bare Mo(110), surface Mo atom (bonded to 10 Mo, and to Se of the adsorbate; level with the adsorbate-free surface's top heavy atom; one of 3 alike) beside reacted H2Se (split into Se (on Mo) and 2 × H (on Mo)), coverage 0.89 per nm² by r2SCAN on r2SCAN+rVV10 geometries (remark: other products may be lower) → Bader charge of Mo (ground state) 0.13 e, Bader charge of Mo (with the core hole, counting its charge) -0.32 e, range of the initial-state Mo 3d5/2 shifts over the like atoms (highest less lowest) 0.07 eV